Calculated properties

With scalar-relativistic CCSD(T), we obtain for an isolated pair of neutral Co and I atoms (lowest electronic state found, spin-unrestricted) (remark: unlike r2SCAN's) a number of unpaired electrons (nα − nβ) at r = 1.2 Å of 0.00.
With scalar-relativistic LDA, we obtain for an isolated pair of neutral Se and Tl atoms (lowest electronic state found, spin-unrestricted) (remark: unlike r2SCAN's) a number of unpaired electrons (nα − nβ) at r = 0.4 Å of 3 and a number of unpaired electrons (nα − nβ) at r = 0.45 Å of 1.
Calculations on an isolated neutral He–Cr atom pair (lowest-lying state found, unrestricted orbitals) with scalar-relativistic CCSD(T) (remark: unlike r2SCAN's) yield a number of unpaired electrons (nα − nβ) at r = 0.15 Å of 2, a number of unpaired electrons (nα − nβ) at r = 0.3 Å of 0.00, a number of unpaired electrons (nα − nβ) at r = 0.35 Å of 0.00, a number of unpaired electrons (nα − nβ) at r = 0.4 Å of 0.00, a number of unpaired electrons (nα − nβ) at r = 0.7 Å of 0.00 and a number of unpaired electrons (nα − nβ) at r = 1.3 Å of 4.
With scalar-relativistic MP2, we obtain for an isolated neutral P–Y atom pair (lowest-lying state found, unrestricted orbitals) (remark: less sure, as one determinant describes the pair poorly; unlike r2SCAN's) a number of unpaired electrons (nα − nβ) at r = 1.4 Å of 0.00.
With scalar-relativistic CCSD(T), we obtain for an isolated neutral Hf–Au atom pair (lowest-lying state found, unrestricted orbitals) (remark: less sure, as one determinant describes the pair poorly; unlike r2SCAN's) a number of unpaired electrons (nα − nβ) at r = 1.5 Å of 1.
With scalar-relativistic CCSD(T), we obtain for an isolated pair of neutral Tc and Ru atoms (lowest electronic state found, spin-unrestricted) (remark: unlike r2SCAN's) a number of unpaired electrons (nα − nβ) at r = 0.45 Å of 3 and a number of unpaired electrons (nα − nβ) at r = 0.7 Å of 3.
With scalar-relativistic r2SCAN, we obtain for an isolated neutral C–W atom pair (lowest-lying state found, unrestricted orbitals) a number of unpaired electrons (nα − nβ) at r = 0.2 Å of 0.00, a number of unpaired electrons (nα − nβ) at r = 0.25 Å of 0.00, a number of unpaired electrons (nα − nβ) at r = 0.3 Å of 0.00, a number of unpaired electrons (nα − nβ) at r = 0.35 Å of 0.00, a number of unpaired electrons (nα − nβ) at r = 0.4 Å of 0.00 and a number of unpaired electrons (nα − nβ) at r = 0.45 Å of 0.00.
Calculations on an isolated pair of neutral Ne and Te atoms (lowest electronic state found, spin-unrestricted) with scalar-relativistic ωB97M-V (remark: unlike r2SCAN's) yield a number of unpaired electrons (nα − nβ) at r = 0.3 Å of 0.00.
With scalar-relativistic ωB97M-V, we obtain for an isolated neutral Li–Nb atom pair (lowest-lying state found, unrestricted orbitals) (remark: unlike r2SCAN's) a number of unpaired electrons (nα − nβ) at r = 0.1 Å of 2, a number of unpaired electrons (nα − nβ) at r = 0.125 Å of 2, a number of unpaired electrons (nα − nβ) at r = 0.15 Å of 2, a number of unpaired electrons (nα − nβ) at r = 0.2 Å of 2, a number of unpaired electrons (nα − nβ) at r = 0.25 Å of 2 and a number of unpaired electrons (nα − nβ) at r = 0.45 Å of 0.00.
Calculations on an isolated neutral Sc–Pt atom pair (lowest-lying state found, unrestricted orbitals) with scalar-relativistic PBE0 (remark: unlike r2SCAN's) yield a number of unpaired electrons (nα − nβ) at r = 0.45 Å of 3.
With scalar-relativistic r2SCAN, we obtain for an isolated neutral Ne–Cd atom pair (lowest-lying state found, unrestricted orbitals) a number of unpaired electrons (nα − nβ) at r = 1.8 Å of 0.00, a number of unpaired electrons (nα − nβ) at r = 2 Å of 0.00, a number of unpaired electrons (nα − nβ) at r = 2.2 Å of 0.00, a number of unpaired electrons (nα − nβ) at r = 2.4 Å of 0.00, a number of unpaired electrons (nα − nβ) at r = 2.6 Å of 0.00 and a number of unpaired electrons (nα − nβ) at r = 2.8 Å of 0.00.
With scalar-relativistic r2SCAN, we obtain for an isolated neutral I–Ir atom pair (lowest-lying state found, unrestricted orbitals) a number of unpaired electrons (nα − nβ) at r = 1.5 Å of 2, a number of unpaired electrons (nα − nβ) at r = 1.6 Å of 2, a number of unpaired electrons (nα − nβ) at r = 1.8 Å of 2, a number of unpaired electrons (nα − nβ) at r = 2 Å of 2 and a number of unpaired electrons (nα − nβ) at r = 2.2 Å of 2.
Calculations on an isolated neutral Mg–S atom pair (lowest-lying state found, unrestricted orbitals) with scalar-relativistic r2SCAN (remark: spin-contaminated, so the true ground state's may differ) yield a number of unpaired electrons (nα − nβ) at r = 0.125 Å of 0.00, a number of unpaired electrons (nα − nβ) at r = 0.15 Å of 0.00 and a number of unpaired electrons (nα − nβ) at r = 0.3 Å of 0.00.
With scalar-relativistic r2SCAN, we obtain for an isolated pair of neutral Kr and In atoms (lowest electronic state found, spin-unrestricted) a number of unpaired electrons (nα − nβ) at r = 2.2 Å of 1, a number of unpaired electrons (nα − nβ) at r = 2.4 Å of 1, a number of unpaired electrons (nα − nβ) at r = 2.6 Å of 1, a number of unpaired electrons (nα − nβ) at r = 2.8 Å of 1, a number of unpaired electrons (nα − nβ) at r = 3 Å of 1 and a number of unpaired electrons (nα − nβ) at r = 3.25 Å of 1.
With scalar-relativistic r2SCAN, we obtain for an isolated neutral Hf–Pb atom pair (lowest-lying state found, unrestricted orbitals) a number of unpaired electrons (nα − nβ) at r = 1 Å of 2, a number of unpaired electrons (nα − nβ) at r = 1.1 Å of 2, a number of unpaired electrons (nα − nβ) at r = 1.2 Å of 4, a number of unpaired electrons (nα − nβ) at r = 1.3 Å of 2, a number of unpaired electrons (nα − nβ) at r = 1.4 Å of 2 and a number of unpaired electrons (nα − nβ) at r = 1.5 Å of 2.
With scalar-relativistic ωB97M-V, we obtain for an isolated neutral Os–Pt atom pair (lowest-lying state found, unrestricted orbitals) (remark: unlike r2SCAN's) a number of unpaired electrons (nα − nβ) at r = 1 Å of 2 and a number of unpaired electrons (nα − nβ) at r = 1.2 Å of 0.00.
With scalar-relativistic r2SCAN, we obtain for an isolated neutral V–Hf atom pair (lowest-lying state found, unrestricted orbitals) a number of unpaired electrons (nα − nβ) at r = 1.3 Å of 1, a number of unpaired electrons (nα − nβ) at r = 1.4 Å of 1, a number of unpaired electrons (nα − nβ) at r = 1.6 Å of 3, a number of unpaired electrons (nα − nβ) at r = 1.8 Å of 3 and a number of unpaired electrons (nα − nβ) at r = 2 Å of 3.
With scalar-relativistic CCSD(T), we obtain for an isolated neutral Sc–Cs atom pair (lowest-lying state found, unrestricted orbitals) (remark: unlike r2SCAN's) a number of unpaired electrons (nα − nβ) at r = 1 Å of 2 and a number of unpaired electrons (nα − nβ) at r = 1.4 Å of 2.
Calculations on an isolated neutral Li–Na atom pair (lowest-lying state found, unrestricted orbitals) with scalar-relativistic ωB97M-V (remark: unlike r2SCAN's) yield a number of unpaired electrons (nα − nβ) at r = 0.07 Å of 0.00, a number of unpaired electrons (nα − nβ) at r = 0.2 Å of 0.00, a number of unpaired electrons (nα − nβ) at r = 0.25 Å of 0.00, a number of unpaired electrons (nα − nβ) at r = 0.3 Å of 0.00, a number of unpaired electrons (nα − nβ) at r = 0.35 Å of 0.00 and a number of unpaired electrons (nα − nβ) at r = 0.4 Å of 0.00.
Calculations on an isolated pair of neutral Xe and Hg atoms (lowest electronic state found, spin-unrestricted) with scalar-relativistic r2SCAN yield a number of unpaired electrons (nα − nβ) at r = 0.9 Å of 0.00, a number of unpaired electrons (nα − nβ) at r = 1 Å of 0.00, a number of unpaired electrons (nα − nβ) at r = 1.1 Å of 0.00, a number of unpaired electrons (nα − nβ) at r = 1.2 Å of 0.00, a number of unpaired electrons (nα − nβ) at r = 1.3 Å of 0.00 and a number of unpaired electrons (nα − nβ) at r = 1.4 Å of 0.00.
Calculations on an isolated neutral He–O atom pair (lowest-lying state found, unrestricted orbitals) with scalar-relativistic r2SCAN yield a number of unpaired electrons (nα − nβ) at r = 1.2 Å of 0.00, a number of unpaired electrons (nα − nβ) at r = 1.3 Å of 2, a number of unpaired electrons (nα − nβ) at r = 1.4 Å of 2, a number of unpaired electrons (nα − nβ) at r = 1.5 Å of 2, a number of unpaired electrons (nα − nβ) at r = 1.6 Å of 2 and a number of unpaired electrons (nα − nβ) at r = 1.8 Å of 2.
Calculations on an isolated neutral Co–Tc atom pair (lowest-lying state found, unrestricted orbitals) with scalar-relativistic LDA (remark: unlike r2SCAN's) yield a number of unpaired electrons (nα − nβ) at r = 0.35 Å of 0.00, a number of unpaired electrons (nα − nβ) at r = 0.6 Å of 2, a number of unpaired electrons (nα − nβ) at r = 1.5 Å of 0.00 and a number of unpaired electrons (nα − nβ) at r = 2 Å of 4.
Calculations on an isolated neutral O–Sr atom pair (lowest-lying state found, unrestricted orbitals) with scalar-relativistic Hartree-Fock (remark: unlike r2SCAN's) yield a number of unpaired electrons (nα − nβ) at r = 0.5 Å of 0.00.
With scalar-relativistic r2SCAN, we obtain for an isolated neutral Mg–Mn atom pair (lowest-lying state found, unrestricted orbitals) a number of unpaired electrons (nα − nβ) at r = 0.15 Å of 1, a number of unpaired electrons (nα − nβ) at r = 0.2 Å of 1, a number of unpaired electrons (nα − nβ) at r = 0.25 Å of 1, a number of unpaired electrons (nα − nβ) at r = 0.3 Å of 1, a number of unpaired electrons (nα − nβ) at r = 0.35 Å of 1 and a number of unpaired electrons (nα − nβ) at r = 0.4 Å of 1.
Calculations on an isolated pair of neutral K and Ca atoms (lowest electronic state found, spin-unrestricted) with scalar-relativistic MP2 (remark: unlike r2SCAN's) yield a number of unpaired electrons (nα − nβ) at r = 0.25 Å of 1, a number of unpaired electrons (nα − nβ) at r = 0.7 Å of 1 and a number of unpaired electrons (nα − nβ) at r = 1.1 Å of 1.
Calculations on an isolated neutral Al–Pd atom pair (lowest-lying state found, unrestricted orbitals) with scalar-relativistic r2SCAN yield a number of unpaired electrons (nα − nβ) at r = 1.1 Å of 1, a number of unpaired electrons (nα − nβ) at r = 1.2 Å of 1, a number of unpaired electrons (nα − nβ) at r = 1.3 Å of 1, a number of unpaired electrons (nα − nβ) at r = 1.4 Å of 1, a number of unpaired electrons (nα − nβ) at r = 1.5 Å of 1 and a number of unpaired electrons (nα − nβ) at r = 1.6 Å of 1.
With scalar-relativistic LDA, we obtain for an isolated neutral Mn–W atom pair (lowest-lying state found, unrestricted orbitals) (remark: unlike r2SCAN's) a number of unpaired electrons (nα − nβ) at r = 0.7 Å of 1.
Calculations on an isolated pair of neutral Y and Xe atoms (lowest electronic state found, spin-unrestricted) with scalar-relativistic Hartree-Fock (remark: unlike r2SCAN's) yield a number of unpaired electrons (nα − nβ) at r = 0.5 Å of 5, a number of unpaired electrons (nα − nβ) at r = 1.2 Å of 5 and a number of unpaired electrons (nα − nβ) at r = 1.3 Å of 5.
Calculations on an isolated neutral Cr–Bi atom pair (lowest-lying state found, unrestricted orbitals) with scalar-relativistic r2SCAN yield a number of unpaired electrons (nα − nβ) at r = 0.3 Å of 3, a number of unpaired electrons (nα − nβ) at r = 0.35 Å of 1, a number of unpaired electrons (nα − nβ) at r = 0.4 Å of 1, a number of unpaired electrons (nα − nβ) at r = 0.45 Å of 1, a number of unpaired electrons (nα − nβ) at r = 0.5 Å of 1 and a number of unpaired electrons (nα − nβ) at r = 0.6 Å of 1.
Calculations on an isolated pair of neutral Cu and Bi atoms (lowest electronic state found, spin-unrestricted) with scalar-relativistic PBE0 (remark: unlike r2SCAN's) yield a number of unpaired electrons (nα − nβ) at r = 0.35 Å of 4.
With scalar-relativistic r2SCAN, we obtain for an isolated pair of neutral F and S atoms (lowest electronic state found, spin-unrestricted) a number of unpaired electrons (nα − nβ) at r = 1.4 Å of 1.
With scalar-relativistic PBE0, we obtain for an isolated neutral Ne–Ag atom pair (lowest-lying state found, unrestricted orbitals) (remark: unlike r2SCAN's) a number of unpaired electrons (nα − nβ) at r = 0.35 Å of 1.